DFT results

KNaZn2P2 (space group Pmma) / r2SCAN / optical permittivity ε_opt: 7.33
antiperovskite Ca3TlN / PBE / mass density: 4.64 g/cm3 / decomposition energy (negative if stable): 23 meV/atom / cohesive energy Ec: 3.23 eV atom⁻¹ / DOS at the Fermi level: 0.64 per eV per atom